Calculated properties

WSTe (space group P63mc), sheet, 2 layers by rev-vdW-DF2 => mean distance to the nearest neighbour 2.534 Å, height between the outermost atoms 10.04 Å, mean spacing of the layers 6.632 Å
Mg3Y4Ir (space group P4/mmm) by DFT (r2SCAN) => lattice constant a 3.603 Å, lattice constant c 15.69 Å
Ni-Pt-Ag compound Ni<sub>3</sub>PtAg<sub>5</sub> (space group Imm2, orthorhombic) by DFT (r2SCAN) => density 11.26 g/cm³, mean distance to the nearest neighbour 2.581 Å, lattice constant a 3.877 Å, lattice constant b 8.338 Å, lattice constant c 8.311 Å, mean distance from Ni to its 12 nearest neighbours 2.711 Å
IrLaOSb (space group P4/nmm, tetragonal), neutral iridium-on-lanthanum antisite defect (Ir<sub>La</sub>), 32-atom host supercell by DFT-PBEsol => density of states within about 0.4 eV of the Fermi level 0.282 states/eV per atom
Zr3GeO8 (space group I-42m), Se substituting for Ge, 1 in 4 by rev-vdW-DF2 (remark: doubtful: it includes the strain energy of another functional's geometry) => substitution energy 4.64 eV
Pu-Ir compound Pu<sub>2</sub>Ir (space group P31m, trigonal), aluminum on the iridium site (Al<sub>Ir</sub>) (site 2 of 2), on 1 of 9 sublattice sites by DFT-PBEsol => substitution energy 1.60 eV
KGeF3 (space group P21/m), (010) surface, 11.2 Å film by SOGGA => ionization energy 5.99 eV
MgBe2Zn2S5 (space group R3m), (11-20) surface, 5.5 Å film by hybrid DFT (HSE06) => mean distance to the nearest neighbour 2.174 Å, distance between the film's outermost nuclei 4.166 Å, shortest distance between two atoms 2.009 Å
AlGa<sub>7</sub>N<sub>5</sub>P<sub>3</sub> (space group P3m1, trigonal), arsenic on the nitrogen site (As<sub>N</sub>) (site 5 of 5), on 1 of 15 sublattice sites by DFT (r2SCAN) => lattice constant a 3.452 Å, lattice constant c 22.79 Å, mean distance from the doped site to its 4 nearest neighbours 2.366 Å, change in volume per atom 3.137 %
As<sub>2</sub>O<sub>6</sub>Sr (space group P6<sub>3</sub>/mcm, hexagonal), (10-11)-oriented surface, 7.9 Å thick film by DFT (r2SCAN) => ionization energy 7.32 eV
Ca-Au-In-Al compound Ca<sub>2</sub>Au<sub>3</sub>InAl<sub>4</sub> (space group P-4m2, tetragonal), cadmium on the indium site (Cd<sub>In</sub>), on 1 of 4 sublattice sites by OFR2 => density of states within about 0.4 eV of the Fermi level 0.414 states/eV per atom
NaLiZnO<sub>2</sub> (sodium lithium zinc oxide) (space group C2/m, monoclinic), (100)-oriented surface, 15.8 Å thick film by SCAN+rVV10 (remark: doubtful: it includes the strain energy of another functional's geometry) => surface energy 0.66 J/m²
Zr-Fe-Co compound Zr<sub>4</sub>FeCo (space group I422, tetragonal), molybdenum on the zirconium site (Mo<sub>Zr</sub>), on 1 of 16 sublattice sites by DFT (r2SCAN) => density of states within about 0.4 eV of the Fermi level 0.998 states/eV per atom
In<sub>2</sub>S (indium sulfide) (space group P31m, trigonal), (10-10)-oriented surface, 11.4 Å thick film by DFT (LDA) (remark: doubtful: it includes the strain energy of another functional's geometry) => surface energy 0.39 J/m²
Pd2P (space group Cmc21), (110) surface, 7.9 Å film by hybrid DFT (HSE06) => density of states within about 0.2 eV of the Fermi level 0.356 states/eV per atom
Ba2PbBr3I3 (space group P-62m) by AM05 => hole mass (harmonic mean over directions) 0.781 m_e, shear modulus (Hill average) 14.45 GPa, Young's modulus (Hill average) 37.39 GPa, elastic constant C11 49.74 GPa, elastic constant C12 21.22 GPa, elastic constant C13 22.91 GPa
Al<sub>5</sub>As<sub>2</sub>GaNP<sub>3</sub> (space group Pm, monoclinic) by PET-MAD-S 1.6 (machine-learned potential) => shear modulus (Hill average) 50.36 GPa, Young's modulus (Hill average) 125.8 GPa, highest zone-centre vibration of the computed cell 558.2 cm⁻¹, energy of mixing from Ga6NP3As2 and Al6NP3As2 in the Pm structure 15.97 meV/atom, Poisson's ratio (Hill average) 0.249, Vickers hardness (empirical estimate) 7.604 GPa
HfPtS<sub>3</sub>Se (space group Pm, monoclinic), isolated sheet, 2-layer by HSE06+D3 => computed smallest direct gap 1.818 eV, hole mass (harmonic mean over directions) 0.583 m_e
Ca<sub>4</sub>In<sub>2</sub>O (calcium indium oxide) (space group I4<sub>1</sub>/amd, tetragonal), (001)-oriented surface, 20.5 Å thick film by DFT (LDA) (remark: doubtful: it includes the strain energy of another functional's geometry) => surface energy 0.91 J/m²
Cs<sub>3</sub>RbNa<sub>2</sub>As<sub>2</sub> (cesium rubidium sodium arsenide) (space group P3m1, trigonal) by HSEsol => electron effective mass 0.16 electron masses
α′-Ag<sub>3</sub>In (space group Pm-3m, cubic) by SCAN+rVV10 => density of states within about 0.4 eV of the Fermi level 0.284 states/eV per atom
Li3TiCo8Si4 (space group Pm-3m) by PET-OMat-S (machine-learned potential) => bulk modulus 179 GPa
O<sub>4</sub>SiTi (space group Cmmm, orthorhombic), (010)-oriented surface, 12.6 Å thick film by hybrid DFT (HSE06) => ionization energy 8.77 eV
NiAs-type TeZr by DFT (r2SCAN) => computed band gap 0.00 eV
GeS<sub>2</sub> (space group P4<sub>2</sub>/nmc, tetragonal), vanadium on the germanium site, on 1 of 8 sublattice sites by SevenNet-l3i5+D3(BJ) (machine-learned potential) => substitution energy -0.61 eV
Ni-Cu-Zn compound Ni<sub>4</sub>Cu<sub>3</sub>Zn (space group I4/mmm, tetragonal), (100)-oriented surface, 5.9 Å thick film by DFT-PBEsol (remark: doubtful) => density of states within about 0.2 eV of the Fermi level 1.482 states/eV per atom
BeZnGe2As4 (space group I-4), (100) surface, 13.8 Å film by DFT-PBEsol => electron affinity 4.35 eV
MnAu2Sn6 (space group Immm), (001) surface, 14.3 Å film by optB86b-vdW => magnetic moment 0.23 μB per atom
V-Cr-Ir compound V<sub>4</sub>CrIr<sub>5</sub> (space group P4/mmm, tetragonal) by DFT-PBEsol (remark: without LO-TO splitting) => highest zone-center phonon 301 cm⁻¹
USeO5 (space group P21/m), nanosheet, 2 layers by r2SCAN+D3(BJ) => electron affinity 4.94 eV
In<sub>2</sub>GaAl<sub>3</sub>Sb<sub>6</sub> (indium gallium aluminum antimonide) (space group Pm, monoclinic) by DFT-PBEsol => computed widest gap near the Fermi level 0.358 eV, computed gap between filled and empty levels 0.358 eV
Ta<sub>4</sub>NbC<sub>4</sub> (tantalum niobium carbide) (space group I4/m, tetragonal), (001)-oriented surface, 6.7 Å thick film by r2SCAN+SOC (remark: doubtful) => density of states within about 0.2 eV of the Fermi level 0.364 states/eV per atom